MgGeAs2 (Pna2_1), (010)-oriented surface, 4.2 Å thick film
functional: HSE06@PBE
electron affinity: 3.85 eV

SnSi2 (Imm2), (010)-oriented surface, 6.1-Å-thick slab passivated with hydrogen
functional: DFT (PBEsol)
electron affinity: 3.77 eV

romarchite (SnO), free-standing 2D crystal, 3-layer
functional: DFT (LDA)
electron affinity: 4.03 eV
observed: SnO (P4/nmm): electron affinity = 3.8 eV (printed film about 4 nm thick, UPS)

InGaAsBi (R3m), (11-20) surface, 6.6 Å film
functional: DFT (PBEsol)
electron affinity: 4.43 eV

ilmenite-type ZnTiO3 (R-3), (10-11) surface, 8.4 Å film
functional: DFT (PBE)
electron affinity: 3.89 eV

CuPt-ordered InAlP2, (11-20)-oriented surface, 4.0 Å thick film
functional: PBE0@PBE
electron affinity: 3.10 eV

Sc2Te3 (R-3m), free-standing 2D crystal, 3-layer
functional: PBE+D3(BJ)
electron affinity: 4.88 eV

BN, free-standing 2D crystal
functional: revPBE
electron affinity: 1.31 eV

WSnS2Te2 (Imm2), (110)-oriented surface, 10.7 Å thick film
functional: DFT (PBEsol)
electron affinity: 4.81 eV

2H-WSSe (P63mc), sheet, 3 layers
functional: HSE06@PBE
remark: doubtful
electron affinity: 2.99 eV

2H-ZnSe, (10-10)-oriented surface, 10.3 Å thick film
functional: PBE+D3(BJ)
electron affinity: 3.78 eV
observed: ZnSe (F-43m): electron affinity = 4.09 eV (300 K)

InAl2P3 (P3m1), (11-20)-oriented surface, 7.9 Å thick film
functional: PBE+D3(BJ)
electron affinity: 4.19 eV

CdHgSSe (R3m), (11-20)-oriented surface, 6.5 Å thick film
functional: DFT (PBE)
electron affinity: 4.45 eV

PbCl2 (Fm-3m), (110)-oriented surface, 7.3 Å thick film
functional: hybrid DFT (HSE06)
electron affinity: 3.04 eV

diamond (C), (111)-oriented surface, 22.7-Å-thick slab passivated with hydrogen
functional: PBE0@PBE
electron affinity: 0.45 eV

GeSiN2O (P21), (100) surface, 19.2 Å film
functional: PBE+D3(BJ)
electron affinity: 3.72 eV

PbSn2SSe2 (P-3m1), (10-10)-oriented surface, 3.6 Å thick film
functional: DFT (PBE)
electron affinity: 4.11 eV

In2GaAs3 (I-4m2), (100) surface, 6.3 Å film
functional: DFT (PBEsol)
electron affinity: 4.67 eV

Al2PAs (Pmn2_1), (110)-oriented surface, 6.8 Å thick film
functional: HSE06@PBE
electron affinity: 3.51 eV

Y2Se3 (R-3m), free-standing 2D crystal, thickness 1 layer
functional: HSE03
electron affinity: 4.52 eV

Mg3ZnO4 (I4/mmm), (100)-oriented surface, 8.5 Å thick film
functional: HSE06@PBE
electron affinity: 2.24 eV

In5P2As3 (R3m), (11-20) surface, 8.5 Å film
functional: DFT (PBEsol)
electron affinity: 4.03 eV

InSb, (110) film, about 11 Å thick
functional: DFT (r2SCAN)
electron affinity: 3.91 eV

CdZnTe2 (P3m1), (11-20) surface, 6.6 Å film
functional: DFT (PBEsol)
electron affinity: 3.55 eV

ZrO2 (P42/nmc), (100) surface, 5.4 Å film
functional: BLYP
electron affinity: 2.21 eV
observed: ZrO2 (phase not stated): electron affinity = 2.07 eV

MoSeTe (P3m1), sheet, 2 layers
functional: optB88-vdW
remark: doubtful
electron affinity: 4.97 eV

AuSe, (010)-oriented slab, slab thickness of about 8 Å
functional: DFT (r2SCAN)
electron affinity: 5.02 eV

norsethite BaMgC2O6 (R-3m), (11-20)-oriented surface, 5.0 Å thick film
functional: DFT (r2SCAN)
electron affinity: 2.12 eV

Ge2SiH, free-standing 2D crystal, Cl-terminated in place of the outermost H
functional: WC
electron affinity: 4.85 eV

SnPtSe4, sheet
functional: DFT (r2SCAN)
electron affinity: 4.72 eV

GeSe, free-standing 2D crystal
functional: hybrid DFT (HSE06)
electron affinity: 3.15 eV

Sc2InN3 (P-3m1), (10-10)-oriented surface, 11.1 Å thick film
functional: DFT (r2SCAN)
electron affinity: 3.27 eV